Formula	System	Method	Remark	log10(r_net / s⁻¹) per site at 150 °C, competing reactions neglected	log10(r_net / s⁻¹) per site at 250 °C, competing reactions neglected	log10(r_net / s⁻¹) per site at 350 °C, competing reactions neglected	log10(r_net / s⁻¹) per site at 450 °C, competing reactions neglected
amorphous SiO2 with 4.1 OH per nm²	reaction O-H* + ZrCp(NMe2)3 → O-Zr(C5H5)(NMe2)2* + HNMe2 (with further changes of bonds; ZrCp(NMe2)3 = (cyclopentadienyl)tris(dimethylamido)zirconium), 1.45 nm² cell, gas at 10 Pa	transition-state theory on rev-vdW-DF2//r2SCAN+rVV10	this method missed its lab check on sticking probabilities; an upper limit; no saddle was found; one patch of a glass that a learned potential made; other bonds change too; the slab has a lower form	4.2	4.1	4.1	4.1